- Mo1 Te8 W2 Zr1 (Pm, #6): PET-OMat-S (machine-learned potential) (remark: doubtful: it includes the strain energy of another functional's geometry) energy of mixing from ZrMo3Te8 and ZrW3Te8 in the Pm structure 0.774 meV/atom